{"compound": "SnO", "space_group": "Pmn21", "system": "sheet, 2 layers", "method": "LDA", "conduction-band effective mass [m_e]": 0.44}
{"compound": "PtSeTe", "system": "nanosheet", "method": "GGA-PBE", "conduction-band effective mass [m_e]": 0.94}
{"compound": "MnP₂S₆Sn", "space_group": "C2, #5", "method": "LDA", "remark": "doubtful", "conduction-band effective mass [m_e]": 2.77}
{"compound": "Sn2GeC3N8", "space_group": "Pm", "method": "LAK", "conduction-band effective mass [m_e]": 0.24}
{"compound": "ordered Sn₀.₂Si₀.₃Ge₀.₅", "space_group": "Cm, #8", "method": "rSCAN", "conduction-band effective mass [m_e]": 0.13}
{"compound": "GaInN₄O₂P₂", "space_group": "P1, #1", "method": "WC", "conduction-band effective mass [m_e]": 0.51}
{"compound": "AgNa₃O₁₂Sb₂Ta₂", "space_group": "R3, #146", "method": "GGA-PBEsol", "conduction-band effective mass [m_e]": 0.47}
{"compound": "Y2ScAl3N6", "space_group": "Pmmm", "method": "GGA-PBE", "conduction-band effective mass [m_e]": 0.13}